First-principles data

tetragonal BiVNbTi (space group #139), biaxially strained by -0.5% in the (100) plane by r2SCAN+SOC → electronic density of states near the Fermi level (within about 0.2 eV) 0.717 states/eV per atom
hexagonal vanadium monoselenide (space group #194), ε_[0001] = -2%, uniaxial by GGA-PBEsol (remark: not the ground state) → electronic density of states near the Fermi level (within about 0.2 eV) 0.873 states/eV per atom, mean Fermi speed 2.280 10⁵ m/s, spin polarization ratio near the Fermi energy 38.39 %, largest atomic spin magnetic moment 1.797 μB, energy relative to the unstrained structure 1.241 meV/atom, longitudinal stress in uniaxial tension (+) or compression (−) -1.684 GPa